Calculated properties

optB88-vdW run on trigonal RbAgHfF₆ [P312] finished: average volume per atom = 19.4 Å³ per atom
DFT-r2SCAN run on Ti3Cu2 [I4/mmm] (remark: without LO-TO splitting) finished: highest optical phonon frequency at Γ = 294 1/cm
r2SCAN+D3(BJ) run on orthorhombic Nb₈Al [Fmmm] finished: average volume per atom = 17.5 Å³ per atom
BEEF-vdW run on orthorhombic CsKAuP [Ama2] finished: theoretical minimum direct energy gap = 1.150 eV
DFT (LDA) run on orthorhombic WPt [Pmma] (remark: doubtful: the average over energy may be far from the value at the Fermi level itself, and can even change the other way) finished: electronic density of states near the Fermi level (within about 0.2 eV) = 0.642 states/eV per atom
DFT-r2SCAN run on Co2TiSi2 [I4/mmm] finished: density ρ = 5.868 g/cm³, mean nearest-neighbor separation = 2.321 Å, cell length a = 3.627 Å, c-axis length = 9.549 Å, average Ti-site bond length (16 nearest neighbors) = 2.903 Å
DFT-HSE06 run on cubic Cu₇Ga [Fm3̄m], lattice parameters set to Cu₇Si values (remark: doubtful: the k-mesh, or the interpolation on it, may be too coarse) finished: electronic density of states near the Fermi level (within about 0.2 eV) = 0.164 states/eV per atom
PET-MAD-S 1.6 (machine-learned potential) run on cubic RbTaF₆ [Fm3̄m] (remark: without LO-TO splitting) finished: highest optical phonon frequency at Γ = 681 1/cm
GW (G0W0 from r2SCAN) run on B4 MgSe, biaxial ε∥ = +1.2%, (101̄0) plane finished: theoretical band gap = 4.44 eV [measured: unstrained MgSe (zinc blende, F-43m): band gap 4.05 eV (300 K)]
DFT-r2SCAN run on KIrTe2 [P-3m1] finished: wavenumber of the lowest-lying optical phonon at the Brillouin zone centre (negative if imaginary) = 93.07 1/cm, average high-frequency dielectric constant = 10.63, polarization-averaged long-wavelength refractive index = 3.261
DFT-HSE06 run on cubic MgPd₂Cd [Fm3̄m] finished: electronic density of states near the Fermi level (within about 0.2 eV) = 0.340 states/eV per atom, mean carrier speed at the Fermi energy = 9.721 10⁵ m/s
DFT-r2SCAN run on V2Pd [Fmmm] finished: total EPC strength λ = 0.826, average distance an electron travels between collisions at 300 K = 2.890 nm